Computed values

TaNbB3 (space group #38) | optB88-vdW | density of states within about 0.2 eV of the Fermi level: 0.266 states/eV per atom
Ta3Pd2 (space group I4/mmm), -3% biaxial strain in the (100) plane | WC | density of states within about 0.2 eV of the Fermi level: 0.737 states/eV per atom
Zr2MoC2 (space group #127) | DFT-PBEsol | density of states within about 0.2 eV of the Fermi level: 0.279 states/eV per atom
PbP (space group #164) | LDA (VWN) | density of states within about 0.2 eV of the Fermi level: 0.604 states/eV per atom | mean Fermi velocity: 7.319 10⁵ m/s
La2Sc4Sb2S (space group #8), in the La2Sc4As2S lattice | DFT (LDA) | density of states within about 0.2 eV of the Fermi level: 0.944 states/eV per atom
Co5In2Ni (space group R3m), -1% biaxial strain in the (10-10) plane | DFT-r2SCAN | density of states within about 0.2 eV of the Fermi level: 0.757 states/eV per atom | spin polarisation near the Fermi level: -56.01 % | largest spin moment on one atom: 2.141 μB | energy relative to the unstrained cell: 0.489 meV/atom | mean in-plane stress, positive in tension: -1.045 GPa
ReCo2Ge (space group #225), in the MnCo2Ge lattice | r2SCAN-L | density of states within about 0.2 eV of the Fermi level: 1.478 states/eV per atom | mean Fermi velocity: 1.560 10⁵ m/s | spin polarisation near the Fermi level: -56.31 % | largest spin moment on one atom: 1.301 μB
In4GaP2Sb3 (space group #5) | N12 | density of states within about 0.2 eV of the Fermi level: 0.423 states/eV per atom